ordered AgAuSe$_{0.75}$S$_{0.25}$ (Cm) by PBEsol → cell volume per atom 23.1 A^3/atom
Hf$_{2}$Zr$_{4}$B$_{3}$C (C2) by WC → formation energy per atom -0.52 eV per atom
Y$_{2}$ZnSb (Amm2) by LDA → density of states N(E) averaged over approximately E$_{F}$ ± 0.2 eV 0.760 states/eV per atom, ⟨v$_{F}$⟩ 2.997 10⁵ m/s
TiIr (Cmmm) by AM05 → density of states N(E) averaged over approximately E$_{F}$ ± 0.2 eV 0.777 states/eV per atom, ⟨v$_{F}$⟩ 3.694 10⁵ m/s
CdSiBi2 (I-42d), +2% uniaxial strain along [100] by PBEsol (remark: without LO-TO splitting) → top zone-centre optical mode 293 cm⁻¹
ordered InAs$_{0.8}$Sb$_{0.2}$ (I$\bar{4}$), shear strain of +2.4% between the [001] and [110] directions by HSE06 → calculated band gap E$_{g}$ 0.25 eV
lithium tetraselenophosphate (Li$_{3}$PSe$_{4}$) (I$\bar{4}$2m) by PBEsol → direction-averaged hole mass m$_{h}$ (harmonic mean) 0.925 m_e, G$_{VRH}$ 7.97 GPa, Young's modulus (Voigt–Reuss–Hill average) 21.88 GPa, elastic stiffness constant C$_{11}$ 40.82 GPa, elastic stiffness constant C$_{12}$ 23.68 GPa
K$_{2}$AgAs (Cmcm) by HSE06 → formation energy per atom -0.45 eV per atom